First-principles data

* SiO2 on the polar planes of GaN, Ga atom (bonded to 3 N at 1.85 to 1.87 Å; 2.3 Å from the defect's centre; 1.2 Å into the GaN from the interface at the Ga face (0001) of GaN) at a Ga dangling bond (backed by three N) with added H (charge +2; 1.1 Å into the amorphous SiO2 from the interface at the Ga face (0001) of GaN) in a stack: PBEsol ΔSCF on HSE06 geometries (remark: atoms' shifts narrowly missed their lab check; one small model of the interface; the passivant doesn't stay bonded at the defect; a bond of the stack has broken; the defect has rebonded away from its first site) Ga 2p core-level shift relative to the same atom in the defect-free structure 2.03 eV, initial-state component of the Ga 2p CLS vs. the same atom in the defect-free cell 2.11 eV, Ga 2p chemical shift due to final-state effects, relative to the same atom in the defect-free system -0.08 eV
* amorphous In-Ga-Zn oxide (In:Ga:Zn = 2:1:1), O atom (bonded to 2 In and 1 Ga; to 2 In and 2 Ga without the defect; 3.82 Å from the defect) at an O vacancy (charge +2; the missing O was bonded to 1 In, 2 Ga and 1 Zn; nearest metals Ga at 2.1 Å, Ga at 2.2 Å, In at 2.7 Å, Ga at 3.0 Å and Zn at 3.1 Å): LAK on r2SCAN geometries (remark: such values missed their lab check; a learned potential made the glass; includes a lasting rearrangement of the glass) ¹⁷O quadrupolar coupling constant C_Q 3.50 MHz
* In-doped wurtzite Al0.75Sc0.25N with In on 16.7% of cation sites, zero stress, one Al28Sc12In8N48 special quasirandom structure (SQS): HSE06 on r2SCAN+rVV10 geometries (remark: this method missed its lab check) calculated energy gap (counting any defect levels) 3.95 eV
* alpha-cristobalite SiO2 (101) surface carrying 4.9 × 10¹⁴ single silanols/cm², band of the Hf-O stretch of OH bonded to Hf (mixed with the Zr-O stretch of O bonded to Hf and Zr; one mode per cell) at the reacting site after the step Hf-O-H* + ZrCl4 → Hf-O-ZrCl3* + HCl (earlier: HfCl4 binds at O-H and loses Cl as HCl, then H2O replaces the grafted group's Cl with OH, releasing HCl (three times)), cell area 1.6 nm²: rev-vdW-DF2 (remark: not checked against measurements; the product may have lower forms) IR intensity per cell from the dynamic dipole normal to the surface 7.4 km/mol
* gas-phase dissociative electron attachment e⁻ + SiH2(py) → SiH(py)⁻ + H, py: pyridine: B2GP-PLYP-D3(BJ)//ωB97X-D3(BJ) (remark: not checked against measurements) thermochemical threshold at 0 K 2.34 eV
* Al2RhLi (No. 225), J ∥ [110] on (001), single crystal, Fuchs-Sondheimer-type diffuse surfaces with p = 0: r2SCAN + a Boltzmann size-effect model (remark: not checked against measurements; its bulk resistivity comes from a calculation that missed its lab check) ρ_film (5 nm, 295 K) 17.2 μΩ cm, ρ_film (10 nm, 295 K) 13.1 μΩ cm, ρ_film (20 nm, 295 K) 10.8 μΩ cm
* zinc-blende GaAs (No. 216), arsenic-hydrogen pair (As_Ga–H_i), charge +1, atom: As with 1 H at 1.53 Å, 3 Ga at 2.45 to 2.46 Å and 1 As at 3.05 Å, 1.5 Å from the defect: r2SCAN ΔSCF (remark: such values missed their lab check; one k-point can split like atoms by about 0.3 eV) As 3d XPS chemical shift relative to the defect-free host 0.33 eV, initial-state component of the arsenic 3d XPS chemical shift, referenced to the defect-free host 0.19 eV, final-state term of the As 3d CLS (referenced to the defect-free bulk) 0.14 eV
* planar-constrained hexagonal h-AlN with 8.33% of the cations replaced by Gd, wz (0001) in-plane lattice, ε∥ = +2%, 1 SQS, Al44Gd4N48: DFT (PBEsol) (remark: the same calculation in HSE06 missed its lab check; 4f levels left out) calculated energy gap (counting any defect levels) 2.44 eV